{"formula": "amorphous In-Ga-Zn oxide (In:Ga:Zn = 1:2:1)", "case": "O atom (bonded to 1 In and 2 Ga; 2.77 Å from the defect) at an O vacancy holding one H (charge -1; as H on metal; the missing O was bonded to 1 In and 2 Ga; nearest metals Ga at 1.9 Å, In at 2.5 Å, Ga at 2.7 Å, In at 3.0 Å and In at 3.6 Å)", "xc": "r²SCAN", "remark": "such values missed their lab check; a learned potential made the glass; metals trap two of the electrons, and in HSE06 such forms are almost never as stable as charge +1; includes a lasting rearrangement of the glass", "quadrupole coupling C_Q of ¹⁷O [MHz]": 4.73, "field-gradient asymmetry η": 0.67}
{"formula": "low-density amorphous InGaZnO4 (5.24 g/cm³)", "case": "O atom (bonded to 2 In, 1 Ga and 1 Zn at 1.88 to 2.29 Å), sample 2, generated by quenching, no defect introduced", "xc": "LAK on r2SCAN geometries", "remark": "such values missed their lab check; a learned potential made the glass; the sign means little, as η is near 1", "quadrupole coupling C_Q of ¹⁷O [MHz]": -2.69}
{"formula": "amorphous In-Ga-Zn oxide (In:Ga:Zn = 3:1:2)", "case": "O atom (neighbours Zn at 1.94 Å (which has 3 O), Zn at 1.97 Å (4 O), Zn at 1.99 Å (4 O), Zn at 2.00 Å (4 O); 3.18 Å from the defect) at an O vacancy (charge 0; the missing O was bonded to 1 In, 1 Ga and 2 Zn; nearest metals Ga at 1.8 Å, Zn at 1.9 Å, Zn at 2.4 Å, In at 2.5 Å and In at 3.4 Å)", "xc": "LAK on r2SCAN geometries", "remark": "such values missed their lab check; a learned potential made the glass", "quadrupole coupling C_Q of ¹⁷O [MHz]": -1.23, "field-gradient asymmetry η": 0.56}